Co₂CuHfInSn₂Ta₂ in Imm2, no. 44, (031) face, spin polarisation off; DFT (r2SCAN) (remark: may be polar); surface energy σ: 2.01 J/m^2
C₂TiW in R-3m, no. 166, (10-14) face; DFT (r2SCAN); surface energy σ: 1.49 J/m^2
BiRu₄Zr₃ in Im-3m, no. 229, (321) face; r2SCAN+rVV10; surface energy σ: 1.97 J/m^2
Ge₆SbSc₃Te₁₂ in P-1, no. 2, (100) face; r2SCAN+rVV10; surface energy σ: 0.33 J/m^2
Mn₂O₆Sn in P-31m, no. 162, (11-22) face; DFT (r2SCAN); surface energy σ: 1.48 J/m^2
CuAu-I ordered As₂GaIn, (110) face; DFT (r2SCAN); surface energy σ: 0.77 J/m^2
BeCuGaSe₃ in Cm, no. 8, (010) face; DFT (r2SCAN); surface energy σ: 0.41 J/m^2
NiRh₂ in Immm, no. 71, (011) face; DFT (r2SCAN); surface energy σ: 2.41 J/m^2
GaRu₂Zr in P4/mmm, no. 123, (100) face; DFT (r2SCAN); surface energy σ: 2.21 J/m^2
Ni3Ga2Si4 in Immm, (100) surface, no spin; DFT (r2SCAN); surface energy σ: 1.43 J/m^2
CdTe₄Tl₂ in I-4, no. 82, (114) face; r2SCAN+rVV10; surface energy σ: 0.36 J/m^2
CaMgO₆SrTe in Pc, no. 7, (100) face; DFT (r2SCAN); surface energy σ: 1.44 J/m^2
TiTa(PO4)3 in R-3, (01-12) surface; DFT (r2SCAN); surface energy σ: 0.85 J/m^2
Pd3Pb3Bi4 in Cmcm, (110) surface; DFT (r2SCAN); surface energy σ: 0.50 J/m^2
Ag2MgGeSe4 in I-4, (103) surface; DFT (r2SCAN); surface energy σ: 0.46 J/m^2
C₁₃Ti₃W₁₀ in R-3m, no. 166, (01-18) face; DFT (r2SCAN); surface energy σ: 3.52 J/m^2